Crystal & Case & Functional & Remark & Result \\
\hline
the gas-phase dissociative electron attachment e⁻ + TeI3 → TeI2⁻ + I & - & ωB97M-V//ωB97X-D3(BJ) & not checked against measurements & thermochemical threshold at 0 K -2.23 eV \\
silicon (Si) & carbon interstitial defect complexed with tin at a substitutional site, charge -1, spin 1/2, about Cs symmetry, nucleus: Si with 4 Si at 2.35 to 2.36 Å, 4.17 Å from the atom with the most spin & PBEsol on HSE06 geometries & probably depends on the cell's size & spin density integrated over the atom's Voronoi cell 0.004 electrons \\
F-capped α-cristobalite SiO$_{2}$ (101) facet (4.9 F per nm² before adsorption) loaded with 1.2 adsorbed HF per nm² & in-plane supercell area: 1.63 nm2 & RPBE//r2SCAN+rVV10 & a rebuilt layer, which a real surface needn't reach & surface-modification-induced change in vacuum level relative to the electrostatic potential at the slab center -0.21 eV \\
reaction SiClBr$_{2}$I(g) + e⁻ → SiBr$_{2}$I⁺(g) + Cl⁻(g) + e⁻ & - & r2SCAN-D4//ωB97X-D3(BJ) & not checked against measurements & thermochemical threshold at 0 K 8.27 eV \\